Calculated properties

Task: estimate the HSE06 result for the (010) face of orthorhombic Cd4ZnSe2Te3 (Imm2, orthorhombic) (4.4-Å-thick slab).
Answer: surface energy 0.21 J/m²

Q: What does r²SCAN give for BaCaO2 (Pnma)?
A: The calculated widest gap near the Fermi level is 3.303 eV and the calculated gap between filled and empty levels is 3.303 eV.

Task: estimate the r²SCAN result for W_Mo (next to 1 Mo and 7 Ta) in rhombohedral Ta4Mo3 (R3m, rhombohedral) (1 in every 12 substituted).
Answer: lattice constant a 4.575 Å, lattice constant c 19.53 Å, mean distance from the doped site to its 8 nearest neighbours 2.787 Å and change in volume per atom 0.083 %

Task: estimate the r²SCAN result for the (100) face of Bf-titanium monoboride (8.1-Å-thick slab).
Answer: surface energy 3.39 J/m²

Q: What does rev-vdW-DF2 give for tetragonal La2TiIr3Si4 (P-4m2, tetragonal)?
A: The density of states within about 0.4 eV of the Fermi level is 0.653 states/eV per atom.

Task: estimate the GGA-PBEsol result for a (10-10)-oriented slab of Sr3PdSn3Bi2 (film thickness ~14 Å, plane indexed on the ordered lattice, Ca replacing the outermost Sr atoms).
Answer: work function 3.44 eV

Task: estimate the AM05 result for the (11-20) face of trigonal CsGaBiH (P3m1, trigonal) (9.1-Å-thick slab) (remark: doubtful: it includes the strain energy of another functional's geometry).
Answer: surface energy 0.30 J/m²

Q: What does vdW-DF2 give for Ag_Ti in trigonal Zr3Ti3NiSb2 (P31m, trigonal) (1 in every 9 substituted)?
A: The density of states within about 0.4 eV of the Fermi level is 0.976 states/eV per atom.

Q: What does r2SCAN+SOC give for the (100) face of tetragonal CaLaZn (I4mm, tetragonal) (5.4-Å-thick slab)?
A: The density of states within about 0.2 eV of the Fermi level is 0.777 states/eV per atom.

Task: estimate the PET-OMat-S (machine-learned potential) result for Ni_Ir in A15 Nb3Ir (1 in every 8 substituted).
Answer: substitution energy 1.51 eV

Q: What does MS-B86bl give for the (100) face of orthorhombic Rb2MgClBr3 (Immm, orthorhombic) (12.5-Å-thick slab)?
A: The calculated band gap is 4.09 eV.

Task: estimate the r2SCAN+rVV10 result for a two-dimensional crystal of monoclinic PbMn2Br6 (C2/m, monoclinic) (1L) (remark: doubtful: it includes the strain energy of another functional's geometry).
Answer: formation energy -1.30 eV per atom

Task: estimate the HSE06 result for the (010) surface of Cs2BaCd2Te4 (C2/m) (4.7 Å film).
Answer: electron affinity 1.99 eV

Q: What does r²SCAN give for the (100) face of zircon-type thulium vanadate (3.5-Å-thick slab)?
A: The electron affinity is 5.74 eV.

Task: estimate the r²SCAN result for rhombohedral BaPbMgN6Ge6O6 (R3, rhombohedral).
Answer: volume 15.0 Å³ per atom

Q: What does r2SCAN+D3(BJ) give for Sr substituting for Rb in vacancy-ordered double perovskite Rb2PtCl6 (Fm-3m) (1 in 8) (remark: doubtful: it includes the strain energy of another functional's geometry)?
A: The substitution energy is -1.88 eV.

Q: What does HSE06 give for neutral N_i in monoclinic Fe6Co4PdNi (P2/m, monoclinic) (supercell size: 24 atoms)?
A: The net spin moment of the cell is 55.29 μB and the largest spin moment on one atom is 3.382 μB.

Task: estimate the r²SCAN result for neutral V_Te in rhombohedral ordered ScTe0.5S0.5 (R3m, rhombohedral) (supercell size: 28 atoms) (remark: doubtful: the average over energy may be far from the value at the Fermi level itself, and can even change the other way).
Answer: density of states within about 0.4 eV of the Fermi level 0.464 states/eV per atom

Q: What does PET-MAD-S 1.6 (machine-learned potential) give for Pb_Sn (site 3 of 3) in monoclinic ordered Sn0.25Si0.75 (Pm, monoclinic) (1 in every 6 substituted)?
A: The substitution energy is 0.58 eV.

Q: What does r²SCAN give for neutral V_Ru (site 1 of 2) in rhombohedral PbSnRu2O6 (R3, rhombohedral) (supercell size: 30 atoms, reference: pure elements) (remark: doubtful: a reported test of magnetic order or of stability may not show what is said of it)?
A: The formation energy is -0.41 eV.

Task: estimate the r²SCAN result for monoclinic Zr2TiRuN4 (P21/m, monoclinic).
Answer: lattice constant a 5.173 Å, lattice constant b 3.221 Å, lattice constant c 10.43 Å, density 7.449 g/cm³, mean distance to the nearest neighbour 2.151 Å and β of the conventional cell 96.21 °

Q: What does optB88-vdW give for the (001) face of orthorhombic V3B3C (Cmcm, orthorhombic) (7.4-Å-thick slab)?
A: The density of states within about 0.2 eV of the Fermi level is 0.563 states/eV per atom.

Task: estimate the HSE06 result for Pt2Si (I4/mmm).
Answer: density of states within about 0.4 eV of the Fermi level 0.214 states/eV per atom

Q: What does r²SCAN give for the (010) face of monoclinic Nb4W3 (Cm, monoclinic) (4.8-Å-thick slab)?
A: The surface energy is 3.19 J/m².